Computed values

Formula	Symmetry	Method	Remark	Magnetic moment [μB/atom]
Al2Pt2RaLi	Cmmm, no. 65	r²SCAN+rVV10	-	0.00
HfLi8O6	R-3, no. 148	r2SCAN meta-GGA	-	0.00
EuRh6Sb4	P-6m2	r2SCAN meta-GGA	the magnetic order is undecided	0.00
SrLa3ZnGa5	Amm2	r2SCAN meta-GGA	-	0.06
Ga3Fe6Mn3Ge2	P-6m2, no. 187	r2SCAN meta-GGA	-	1.73
NbOF3	Imm2, no. 44	r²SCAN+rVV10	-	0.00
Ni6TiSi	P4/mmm, no. 123	r2SCAN meta-GGA	-	0.00
AgLiO2	Cmme, no. 67	r2SCAN meta-GGA	-	0.00
HfZnCu2Te4	P-42m, no. 111	r²SCAN+rVV10	-	0.00
Zn6MgGe4TeO18	P3, no. 143	DFT (PBEsol)	-	0.00
NiReP	P-62m, no. 189	r2SCAN meta-GGA	-	0.00
SnAl2O4	R3, no. 146	HSE06 hybrid DFT	-	0.00